r2SCAN meta-GGA gives a zinc-blende AlAs(110) slab (space group #216) (10.0 Å film) a VBM depth below vacuum of 5.62 eV. Experiment gives AlAs (F-43m) an ionisation energy of 6 eV.

rev-vdW-DF2 gives a sheet of HfZr3Se8 (space group P-3m1) (2 layers) a VBM depth below vacuum of 5.70 eV.

DFT (PBE) gives the (11-20) surface of MnCdPI (space group P3m1) (7.8 Å film) (remark: doubtful: the cells may differ in a second way, such as a distortion that only some of them made, so their differences needn't come from the stated change) a VBM depth below vacuum of 4.73 eV.

r2SCAN+rVV10 gives a zinc-blende ScN(110) slab (space group #216) (6.8 Å film) a VBM depth below vacuum of 3.79 eV.